Computed values

compound; symmetry; system; theory; remark; result
rhombohedral Al2In2BN5; R3m, #160; -; PET-OMat-S (machine-learned potential); -; volume 11.8 Å^3/atom
trigonal Zn3MgO4; P3m1, #156; +1.6% strain along the [1-100] axis, no transverse cell relaxation; PET-OMAD-S+D3(BJ) (machine-learned potential); -; "E(ε) − E(0) 1.818 meV per atom; tension-positive uniaxial stress 3.133 GPa"
rhombohedral NbHfC2; R-3m, #166; -; BLYP; -; mean density of states in a window of roughly ±0.4 eV centred on EF 0.319 states/eV per atom
L10 FeNi; P4/mmm, #123; +2% (001) biaxial strain, out-of-plane dimension fixed; GGA-PBE; -; computed band-gap energy 0.00 eV
monoclinic TiHf2GeO8; P2, #3; uniaxial strain ε = +1.5% along [001]; GGA-PBEsol; doubtful; directional harmonic mean hole mass ⟨1/mh*⟩⁻¹ 2.467 m₀
hexagonal SnIn; P6_3/mmc, #194; -; MS2; doubtful: it includes the strain energy of another functional's geometry; E_f 0.07 eV atom⁻¹
CuCa2GaSe4; I-42m; -; r²SCAN; -; volume 28.1 Å^3/atom
cubic CoMoW2; Fm-3m, #225; +1.6% strain along the [111] axis, no transverse cell relaxation; GGA-PBEsol; -; "mean nearest-neighbour (NN) spacing 2.655 Å; minimum first-shell distance around Mo 2.658 Å; longest Mo bond length in the first coordination shell 2.689 Å"
Na2CoO2F; P-3m1; -; PBE+U; -; "unit cell dimension a 2.979 Å; lattice constant c 16.16 Å"
rhombohedral CoPtSi4; R-3m, #166; -; SevenNet-l3i5 (machine-learned potential); -; lowest Γ-point phonon frequency excluding acoustic modes (imaginary reported as negative) 73.74 cm-1
cubic AlCoMnNb; F-43m, #216; (001)-plane biaxial strain: -1%; MACE-MPA-0 (machine-learned potential); without LO-TO splitting; highest optical phonon frequency at Γ 333 cm-1
tetragonal PbNbSr2O6; P4/mmm, #123; -; LAK; -; mean density of states in a window of roughly ±0.2 eV centred on EF 0.085 states/eV per atom
hexagonal ZnK6Te4; P6_3mc, #186; -; r²SCAN; -; E_f -1.15 eV atom⁻¹
monoclinic Zr3Ge3N8; C2, #5; -; r²SCAN; -; computed band-gap energy 2.00 eV
BaAlGeH; P3m1; -; GGA-PBEsol; -; computed min. direct gap 1.172 eV
4H-silicon carbide; P6_3mc, #186; uniaxial strain ε = +1.6% along [1-100]; GGA-PBEsol; -; lowest Γ-point phonon frequency excluding acoustic modes (imaginary reported as negative) 186.4 cm-1